{"compound": "PrBiCu2O2S2", "space_group": "P4mm", "method": "r²SCAN", "Vzz at the Bi nucleus [×10²¹ V/m²]": -17.6, "asymmetry parameter η of the Bi EFG tensor": 0.00, "size of the Bi NMR quadrupolar coupling CQ [MHz]": 179, "highest zero-field quadrupole resonance frequency of the Bi nuclei [MHz]": 29.9, "Vzz at the Cu nucleus [×10²¹ V/m²]": -2.28, "asymmetry parameter η of the Cu EFG tensor": 0.30}
{"compound": "KCo₄(PO₄)₃", "space_group": "Pnnm, #58", "method": "HSE06", "maximum magnitude of the atomic-sphere moment μ(Co) [μB]": 2.62}